formula	symmetry	system	method	electron work function [eV]
rhombohedral LaFe2Si(11-20)	R-3m	film 6.1 angstroms in thickness	r²SCAN+rVV10	3.74